DFT results

When the reaction RhHF2(g) + e⁻ → RhF2⁺(g) + H⁻(g) + e⁻ is calculated with PBE0-D3(BJ)//ωB97X-D3(BJ) (remark: not checked against measurements), the thermodynamic threshold energy at 0 K is 12.13 eV.
When an O atom (bonded to 2 In and 2 Zn; 3.73 Å from the defect) at interstitial H (charge -1; as a hydroxyl; nearest metals In at 2.6 Å, In at 2.6 Å, Ga at 2.7 Å, Ga at 2.8 Å and In at 2.8 Å) in low-density amorphous InGaZnO4 (5.24 g/cm³) is calculated with HSE06 on r2SCAN geometries (remark: such values missed their lab check; a learned potential made the glass; metals trap two of the electrons, and in HSE06 such forms are almost never as stable as charge +1; the sign means little, as η is near 1), the ¹⁷O quadrupolar coupling constant C_Q is 3.44 MHz.
We ran ωB97M-V/SMD//B3LYP-D4 on the aqueous cleavage of the Si-Si bond of Si(AsH2)(SiH3)(OH)-SiH3 (a cluster model of silicon with arsenic) by F⁻ (3 additional explicit waters, etchant concentration 1 mol/L, associative mechanism, alternative to the lowest-energy path located) (remark: this method missed its lab check) and found that its Gibbs free energy of activation ΔG‡ at 25 °C for the greatest climb from the reactants or any previously reached minimum is 68.0 kJ/mol.
We ran a mean-field microkinetic model on r2SCAN+rVV10//rev-vdW-DF2 (worse than guessing on published processes) on thermal ALD of RuAl on Al-terminated RuAl(100) from Ru(C6H6)(chd), then AlH(CH3)2 (doses: 10 Pa for 2 s then 100 Pa for 10 s, with 5 s purges, chd: 1,3-cyclohexadiene) (remark: this model missed its lab check; growth from the precursor alone may be false; the model has no sink for the precursor's carbon, so any that stays limits growth; no growth of RuAl, with solid C favoured; that may be false, as this functional puts deposition too far uphill; not yet steady) and found that its net Al loading per cycle at T = 100 °C is 0.00 atoms/nm² and its net Ru loading per cycle at T = 100 °C is 0.00 atoms/nm².